Calculated properties

## AlCrGaInO₆ (R3, No. 146), spin spiral with a rotation angle of 120°
GGA-PBEsol results
largest single-site spin moment (m_max): 2.318 Bohr magnetons
magnetic energy difference ΔE vs. the FM-start calculation: -2.410 meV per Cr atom

## PuNaKCl₆ (Cm, No. 8)
GGA-PBEsol results
largest single-site spin moment (m_max): 4.280 Bohr magnetons

## manganese(II) perrhenate (MnRe₂O₈) (P3̄m1, No. 164), (0001) biaxial strain, ε∥ = +1.5%, ε⊥ = 0
OFR2 results
remark: not the ground state
largest single-site spin moment (m_max): 4.425 Bohr magnetons

## NaCdVO4 (Cmcm)
r²SCAN results
largest single-site spin moment (m_max): 0.000 Bohr magnetons

## Ba2UNiO6 (Fm-3m)
DFT-LDA results
largest single-site spin moment (m_max): 1.445 Bohr magnetons

## RhSeSO₈ (Cm, No. 8), at 2 GPa
B3LYP results
largest single-site spin moment (m_max): 0.536 Bohr magnetons

## U3ReO12 (Im-3m)
LDA+U results
largest single-site spin moment (m_max): 0.212 Bohr magnetons

## MnK₂Cl₄Br₂ (I4/mmm, No. 139), under uniaxial strain of -1.2% in the [001] direction
GGA-PBEsol results
largest single-site spin moment (m_max): 2.877 Bohr magnetons
MCA energy (positive for easy-axis anisotropy): -0.048 meV atom⁻¹
uniaxial magnetocrystalline anisotropy constant Ku (positive for easy axis): -0.296 MJ/m³
element-resolved orbital moment for the most magnetic element: -0.005 Bohr magnetons
strain-induced change in total energy: 0.178 meV atom⁻¹
tension-positive uniaxial stress: -0.157 GPa